Simulation summary

We ran r²SCANh on sodium palladium hydride (Na2PdH3) (space group Pmmm, No. 47) and found that its net spin moment is 0.0 μB/atom. When intermetallic NbMn6Ir6 (space group Cmcm, No. 63) is calculated with DFT-r2SCAN, the net spin moment is 0.0 μB/atom.